Relaxed structures from a DFT study of the In vacancy at the P core of the 90° Shockley partial in InP (F-43m)

They can include metastable forms and reference structures, such as a clean host or a free molecule. Learned potentials proposed many of the starting structures, and made any amorphous part.

The defect in the dipole's cell (In287P288, charge -2, net moment 1 μB), relaxed in r2SCAN:
575
Lattice="20.4103 -20.5032 0.021 22.9027 20.5032 -0.0398 0 0 16.707" pbc="T T T"
P 11.414 -10.684 0.018
P 21.144 -7.269 0.002
P 28.333 -7.243 0.001
In 8.952 -6.38 0.014
In 23.557 -6.398 -0.001
In 30.737 -6.369 0.021
P 37.686 -3.945 -0.005
P 8.854 -3.818 0.015
P 23.714 -3.839 -0.006
P 30.865 -3.815 0.005
In 3.959 -2.983 0.005
In 18.937 -2.997 -0.002
P 19.359 -0.46 -0.007
In 1.102 0.424 -0.002
In 8.177 0.418 0.041
P 22.072 2.982 -0.011
In 17.376 3.897 -0.006
In 24.499 3.856 -0.017
P 17.437 6.438 0.005
P 24.602 6.415 -0.009
P 31.874 6.35 0.03
In 19.834 7.277 -0.005
In 27.031 7.255 -0.008
P 12.647 9.795 -0.012
P 19.841 9.824 0.004
P 27.053 9.823 -0.008
In 15.041 10.641 0.032
In 22.236 10.691 -0.01
In 29.474 10.68 0.005
P 22.181 13.246 -0.014
P 29.439 13.248 -0.016
In 17.386 14.031 -0.005
In 24.582 14.102 -0.022
In 19.613 17.503 -0.033
P 3.543 -0.441 0.057
P 15.002 13.175 0.084
In 14.552 0.596 0.187
In 33.281 -2.902 0.268
P 34.067 -0.478 0.873
In 12.033 0.601 1.481
P 36.073 -0.673 1.803
P 12.751 -3.73 1.933
In 12.671 -6.317 2.03
P 30.082 -0.48 2.001
In 25.415 0.438 1.979
In 40.803 0.428 2.008
P 11.42 3.043 2.015
In 6.747 3.902 2.032
In 9.061 7.296 2.03
In 23.213 17.511 2.046
P 22.828 20.057 2.037
P 17.596 -17.52 2.072
In 20 -16.662 2.086
P 19.9 -14.103 2.088
P 27.081 -14.057 2.068
In 15.004 -13.297 2.089
In 22.302 -13.246 2.088
P 15.031 -10.704 2.09
P 22.285 -10.687 2.086
P 29.451 -10.671 2.077
In 31.861 -9.876 2.087
In 10.214 -9.784 2.109
In 17.454 -9.841 2.092
In 24.685 -9.817 2.087
P 17.52 -7.268 2.098
P 24.733 -7.264 2.085
P 31.853 -7.348 2.092
P 10.231 -7.188 2.1
In 19.948 -6.414 2.091
In 27.137 -6.407 2.081
P 20.108 -3.851 2.096
P 27.255 -3.855 2.07
P 5.221 -3.818 2.104
In 36.534 -3.168 2.126
In 22.54 -2.973 2.077
In 29.663 -3.012 2.07
In 7.642 -2.928 2.139
In 15.277 -2.948 2.06
P 15.881 -0.45 2.12
P 22.956 -0.433 2.057
In 4.773 0.434 2.128
In 18.268 0.427 2.102
P 4.388 2.979 2.07
P 18.501 2.98 2.083
P 25.712 2.989 2.06
In 35.496 3.658 2.053
In 20.903 3.848 2.08
In 28.183 3.808 2.052
In 13.784 3.95 2.052
P 35.494 6.286 2.058
P 21.005 6.404 2.085
P 28.243 6.385 2.077
P 13.838 6.477 2.083
In 30.685 7.223 2.115
In 16.246 7.268 2.094
In 23.41 7.274 2.081
P 16.243 9.807 2.116
P 23.436 9.834 2.081
P 30.702 9.817 2.093
In 18.636 10.661 2.094
In 25.848 10.692 2.078
P 18.583 13.205 2.095
P 25.81 13.256 2.07
In 20.962 14.089 2.075
In 28.224 14.122 2.074
P 20.834 16.641 2.054
In 34.236 -6.506 2.218
P 32.996 2.866 2.208
P 7.236 -0.384 2.252
P 34.165 -3.988 2.389
In 32.456 0.324 2.631
P 12.315 -0.431 3.875
In 28.86 0.427 4.026
In 37.081 0.392 3.983
In 11.633 -2.906 4.091
P 26.459 -0.437 4.128
P 39.581 -0.445 4.07
In 1.117 0.431 4.144
P 36.832 2.947 4.138
P 14.92 2.976 4.123
P 7.878 3.108 4.143
In 24.512 3.848 4.149
In 39.259 3.813 4.122
In 10.265 3.955 4.115
P 10.254 6.49 4.12
In 34.307 7.208 4.15
P 24.436 16.649 4.139
In 19.637 17.522 4.138
P 21.215 -17.52 4.175
In 23.609 -16.659 4.179
P 16.265 -14.12 4.175
P 23.5 -14.105 4.177
In 18.679 -13.262 4.175
In 25.892 -13.245 4.172
P 11.418 -10.695 4.191
P 18.674 -10.696 4.176
P 25.856 -10.695 4.174
In 28.253 -9.858 4.17
In 13.829 -9.789 4.169
In 21.087 -9.837 4.175
P 21.147 -7.277 4.174
P 28.258 -7.322 4.174
P 13.862 -7.195 4.151
In 30.674 -6.567 4.185
In 16.312 -6.38 4.181
In 23.555 -6.403 4.17
In 9.029 -6.257 4.191
P 30.648 -4.052 4.164
P 37.717 -3.933 4.23
P 16.434 -3.811 4.19
P 23.703 -3.848 4.165
P 9.063 -3.644 4.196
In 3.932 -2.992 4.181
In 18.907 -2.977 4.177
In 26.118 -2.982 4.155
P 3.537 -0.447 4.172
P 19.352 -0.442 4.227
In 14.716 0.41 4.203
In 21.796 0.43 4.169
P 22.085 2.981 4.163
P 29.355 2.952 4.18
In 17.314 3.835 4.164
P 31.874 6.341 4.234
P 17.406 6.389 4.182
P 24.615 6.413 4.162
In 19.806 7.246 4.172
In 12.653 7.303 4.17
In 27.041 7.27 4.158
P 12.64 9.835 4.175
P 19.828 9.798 4.178
P 27.078 9.845 4.161
In 15.052 10.625 4.213
In 22.222 10.676 4.169
In 29.502 10.723 4.169
P 22.172 13.232 4.162
P 29.506 13.311 4.156
In 17.398 14.029 4.2
In 24.571 14.093 4.154
In 31.867 3.747 4.298
P 15.024 13.154 4.266
In 8.345 0.595 4.369
In 32.947 -3.109 4.476
P 32.247 -0.636 5.151
In 10.864 0.598 5.675
P 30.166 -0.628 5.965
In 29.602 -3.122 6.249
P 36.132 -0.505 6.153
In 40.815 0.426 6.151
In 25.371 0.454 6.245
P 11.427 3.047 6.18
In 20.893 3.834 6.247
In 28.14 3.845 6.243
In 13.82 3.871 6.223
P 13.832 6.42 6.241
In 9.063 7.289 6.223
In 23.405 7.262 6.247
In 25.844 10.68 6.247
P 25.802 13.242 6.239
In 28.214 14.105 6.234
P 20.839 16.647 6.232
In 23.22 17.519 6.229
P 22.857 20.07 6.198
P 17.589 -17.523 6.261
In 20 -16.669 6.265
P 19.894 -14.108 6.269
P 27.08 -14.062 6.273
In 22.299 -13.254 6.268
In 15.058 -13.245 6.266
P 15.049 -10.669 6.256
P 22.277 -10.694 6.267
P 29.451 -10.673 6.262
In 31.856 -9.86 6.29
In 10.217 -9.788 6.279
In 17.473 -9.828 6.263
In 24.676 -9.828 6.261
P 17.532 -7.263 6.256
P 24.714 -7.276 6.264
P 31.848 -7.327 6.302
P 10.231 -7.192 6.277
In 19.958 -6.412 6.261
In 27.12 -6.442 6.267
In 12.671 -6.319 6.263
P 20.113 -3.855 6.255
P 27.2 -3.894 6.264
P 5.203 -3.842 6.258
P 12.742 -3.727 6.269
In 22.544 -2.982 6.256
In 36.503 -3.05 6.285
In 7.617 -2.939 6.262
In 15.25 -2.929 6.301
P 7.014 -0.44 6.313
P 22.951 -0.442 6.259
In 4.63 0.434 6.285
In 18.126 0.427 6.305
P 4.377 2.988 6.253
P 18.48 2.971 6.255
P 25.688 3.001 6.251
In 35.633 3.813 6.274
In 6.748 3.895 6.259
P 20.999 6.393 6.257
P 28.23 6.412 6.258
P 35.547 6.386 6.251
In 16.231 7.252 6.273
In 30.67 7.251 6.297
P 16.239 9.795 6.302
P 23.432 9.823 6.252
P 30.697 9.834 6.265
In 18.637 10.641 6.271
P 18.598 13.185 6.278
In 20.971 14.091 6.251
In 34.243 -6.513 6.373
P 15.656 -0.388 6.417
P 33.211 2.926 6.423
P 34.184 -3.979 6.496
In 33.84 0.442 6.852
P 10.566 -0.448 8.049
In 29.154 0.428 8.215
In 37.345 0.387 8.204
In 25.888 -13.198 8.348
In 28.28 -9.807 8.349
P 13.895 -7.241 8.329
P 16.487 -3.851 8.347
In 11.275 -2.925 8.262
P 19.357 -0.46 8.346
P 39.749 -0.458 8.285
P 26.644 -0.43 8.265
In 21.772 0.433 8.331
P 7.928 2.988 8.325
P 22.068 2.982 8.341
P 29.391 2.977 8.31
P 14.99 3.105 8.337
In 39.27 3.832 8.331
In 10.286 3.907 8.281
In 17.375 3.897 8.347
In 24.492 3.859 8.337
P 10.252 6.449 8.304
P 24.596 6.417 8.343
In 12.654 7.263 8.329
In 19.835 7.272 8.349
In 27.021 7.263 8.347
P 12.647 9.798 8.343
P 27.05 9.829 8.341
In 22.238 10.688 8.343
In 29.469 10.689 8.348
P 22.186 13.244 8.339
P 29.437 13.255 8.332
In 24.587 14.101 8.331
P 24.462 16.659 8.315
In 19.632 17.49 8.328
P 21.211 -17.521 8.358
In 23.603 -16.657 8.362
P 16.27 -14.103 8.363
P 23.506 -14.098 8.357
In 18.684 -13.251 8.361
P 11.415 -10.684 8.374
P 18.672 -10.684 8.358
P 25.875 -10.651 8.351
In 13.838 -9.82 8.354
In 21.086 -9.829 8.356
P 21.142 -7.267 8.356
P 28.312 -7.259 8.357
In 8.952 -6.379 8.366
In 16.336 -6.41 8.351
In 23.555 -6.399 8.355
In 30.716 -6.411 8.384
P 30.792 -3.855 8.377
P 37.691 -3.933 8.363
P 8.854 -3.817 8.367
P 23.705 -3.84 8.351
In 3.964 -2.982 8.358
In 18.937 -2.997 8.351
In 26.121 -2.956 8.35
P 3.55 -0.44 8.41
In 1.111 0.428 8.353
In 8.175 0.42 8.396
P 36.864 2.926 8.357
P 31.877 6.35 8.383
P 17.437 6.437 8.359
In 34.305 7.222 8.354
P 19.844 9.818 8.359
In 15.043 10.642 8.391
In 17.39 14.03 8.356
In 14.551 0.595 8.541
In 31.886 3.754 8.481
P 15.002 13.182 8.453
In 33.203 -3.065 8.668
P 33.927 -0.597 9.29
In 12.034 0.601 9.833
P 36.001 -0.623 10.133
P 12.752 -3.727 10.287
P 19.903 -14.1 10.447
P 27.081 -14.057 10.423
In 22.305 -13.244 10.445
P 15.032 -10.702 10.448
P 22.285 -10.686 10.442
P 29.451 -10.672 10.433
In 31.862 -9.878 10.446
In 17.456 -9.84 10.449
In 24.685 -9.818 10.443
P 24.73 -7.265 10.441
In 19.948 -6.414 10.447
In 27.134 -6.409 10.444
In 12.673 -6.314 10.385
P 27.248 -3.858 10.433
In 22.538 -2.974 10.438
In 15.279 -2.946 10.414
P 30.09 -0.49 10.368
P 22.948 -0.433 10.413
In 25.401 0.443 10.351
In 40.835 0.437 10.406
P 4.388 2.979 10.425
P 11.42 3.043 10.369
P 18.501 2.979 10.436
P 25.705 2.993 10.41
In 20.903 3.847 10.435
In 28.173 3.819 10.43
In 6.746 3.903 10.387
In 13.783 3.95 10.405
P 35.498 6.289 10.43
P 21.005 6.402 10.439
P 28.237 6.396 10.424
P 13.838 6.478 10.437
In 9.061 7.295 10.386
In 16.246 7.269 10.448
In 23.41 7.274 10.437
P 23.437 9.834 10.435
P 30.697 9.839 10.433
In 18.638 10.658 10.446
In 25.849 10.693 10.433
P 18.588 13.202 10.448
P 25.811 13.257 10.424
In 20.968 14.084 10.43
In 28.225 14.123 10.427
P 20.845 16.636 10.411
In 23.223 17.509 10.401
P 22.85 20.056 10.395
P 17.608 -17.515 10.453
In 20.011 -16.658 10.451
In 15.008 -13.294 10.457
In 10.215 -9.777 10.466
P 17.52 -7.267 10.453
P 31.851 -7.349 10.454
P 10.232 -7.182 10.453
P 20.106 -3.851 10.452
P 5.223 -3.817 10.459
In 36.501 -3.137 10.47
In 29.653 -3.016 10.478
In 7.644 -2.927 10.493
P 15.883 -0.449 10.473
In 4.776 0.434 10.484
In 18.27 0.426 10.457
In 35.509 3.663 10.465
In 30.671 7.254 10.462
P 16.243 9.808 10.473
In 34.229 -6.498 10.592
P 7.237 -0.384 10.606
P 33.008 2.874 10.62
P 34.151 -3.978 10.804
In 32.407 0.363 11.171
P 12.317 -0.43 12.226
In 11.634 -2.904 12.444
P 39.565 -0.451 12.414
In 28.874 0.437 12.403
P 21.22 -17.521 12.537
In 23.612 -16.658 12.536
P 16.258 -14.131 12.537
P 23.502 -14.104 12.533
In 18.669 -13.267 12.534
In 25.894 -13.241 12.527
P 11.42 -10.684 12.545
P 18.672 -10.7 12.532
P 25.86 -10.692 12.529
In 13.83 -9.784 12.528
In 21.084 -9.839 12.531
In 28.257 -9.85 12.526
P 21.147 -7.278 12.53
P 28.268 -7.314 12.531
P 13.864 -7.191 12.506
In 30.682 -6.542 12.55
In 16.313 -6.378 12.537
In 23.556 -6.402 12.528
In 9.029 -6.254 12.546
P 30.706 -4.034 12.532
P 16.435 -3.809 12.544
P 23.705 -3.847 12.523
In 3.934 -2.994 12.537
In 18.906 -2.976 12.533
In 26.121 -2.977 12.522
P 3.542 -0.449 12.529
P 26.468 -0.433 12.483
In 37.024 0.336 12.509
In 1.124 0.43 12.509
In 21.796 0.43 12.53
P 36.813 2.912 12.532
P 14.921 2.976 12.476
P 22.084 2.981 12.518
P 29.371 2.967 12.52
P 7.878 3.107 12.497
In 17.314 3.834 12.518
In 24.512 3.848 12.507
In 39.224 3.798 12.495
In 10.264 3.954 12.469
P 17.407 6.388 12.535
P 24.618 6.414 12.516
P 10.255 6.489 12.475
In 19.807 7.246 12.526
In 34.302 7.218 12.527
In 12.653 7.302 12.525
In 27.045 7.272 12.518
P 12.641 9.833 12.531
P 19.829 9.798 12.531
P 27.079 9.847 12.515
In 22.224 10.675 12.524
In 29.502 10.728 12.524
P 22.174 13.23 12.519
P 29.506 13.315 12.509
In 17.392 14.043 12.541
In 24.572 14.091 12.51
P 24.438 16.647 12.497
In 19.633 17.523 12.487
P 37.715 -3.926 12.553
P 9.064 -3.64 12.55
P 19.353 -0.441 12.583
In 14.717 0.41 12.555
P 31.858 6.402 12.56
In 15.05 10.632 12.569
P 15.022 13.159 12.629
In 8.346 0.594 12.726
In 31.896 3.823 12.747
In 32.953 -2.923 12.89
P 32.442 -0.468 13.671
In 10.862 0.597 14.025
P 30.254 -0.608 14.277
P 35.829 -0.558 14.502
In 40.791 0.407 14.512
P 11.428 3.045 14.533
P 22.847 20.068 14.55
P 17.581 -17.535 14.617
In 19.986 -16.674 14.621
P 19.892 -14.112 14.623
P 27.081 -14.061 14.628
In 15.017 -13.272 14.62
In 22.296 -13.254 14.622
P 15.042 -10.686 14.609
P 22.279 -10.694 14.621
P 29.452 -10.672 14.616
In 31.856 -9.855 14.645
In 10.217 -9.782 14.633
In 17.463 -9.837 14.617
In 24.678 -9.823 14.615
P 17.53 -7.269 14.61
P 24.724 -7.271 14.618
P 10.232 -7.186 14.631
In 19.955 -6.414 14.615
In 27.13 -6.428 14.621
In 12.671 -6.316 14.617
P 20.112 -3.856 14.61
P 27.232 -3.881 14.617
P 5.203 -3.845 14.616
P 12.742 -3.724 14.623
In 29.637 -3.082 14.597
In 22.543 -2.981 14.613
In 36.537 -2.972 14.612
In 7.615 -2.939 14.617
P 22.957 -0.443 14.615
In 4.63 0.433 14.644
In 25.384 0.45 14.606
P 4.379 2.987 14.609
P 18.481 2.972 14.609
P 25.69 2.999 14.604
In 35.427 3.703 14.621
In 20.895 3.835 14.603
In 28.148 3.836 14.588
In 6.749 3.895 14.613
In 13.82 3.87 14.576
P 35.522 6.328 14.601
P 13.832 6.419 14.595
P 21.001 6.394 14.612
P 28.237 6.409 14.61
In 9.062 7.291 14.577
In 16.231 7.252 14.625
In 23.409 7.261 14.603
P 23.434 9.823 14.609
P 30.696 9.846 14.62
In 18.635 10.647 14.62
In 25.847 10.677 14.604
P 18.593 13.189 14.621
P 25.802 13.24 14.596
In 20.964 14.095 14.604
In 28.215 14.1 14.593
P 20.832 16.647 14.584
In 23.211 17.519 14.582
P 31.852 -7.328 14.656
In 34.234 -6.469 14.727
In 15.25 -2.928 14.655
P 7.012 -0.441 14.668
In 18.126 0.428 14.66
P 33.081 2.716 14.692
In 30.676 7.263 14.655
P 16.24 9.793 14.652
P 34.215 -3.959 14.836
P 15.656 -0.386 14.771
P 10.568 -0.448 16.402
In 37.201 0.332 16.426
In 29.223 0.425 16.489
In 11.275 -2.925 16.616
P 39.674 -0.458 16.619
P 26.679 -0.427 16.615
In 10.286 3.906 16.633
P 21.211 -17.524 16.708
In 23.601 -16.656 16.714
P 16.257 -14.12 16.708
P 23.508 -14.096 16.709
In 18.668 -13.26 16.71
In 25.89 -13.193 16.701
P 18.669 -10.692 16.71
P 25.882 -10.645 16.704
In 13.836 -9.821 16.701
In 21.082 -9.832 16.708
In 28.287 -9.793 16.7
P 13.895 -7.241 16.681
In 16.335 -6.41 16.703
P 16.486 -3.851 16.701
In 26.13 -2.946 16.691
In 21.775 0.433 16.684
P 36.814 2.895 16.666
P 7.929 2.987 16.678
P 29.398 2.977 16.656
P 14.99 3.105 16.691
In 31.921 3.738 16.683
In 39.21 3.807 16.663
P 10.252 6.447 16.657
In 34.296 7.218 16.679
In 12.654 7.261 16.682
P 24.455 16.659 16.669
